Formula, Space group, Theory, Result
Li₃Lu₂ScSe₆, P3̄1m, MACE-MPA-0 (machine-learned potential), compression modulus 43 GPa
Ti₂GaB₃, Imm2, AM05, density of electronic states g(E) within roughly 0.4 eV on either side of the Fermi level 0.184 states/eV per atom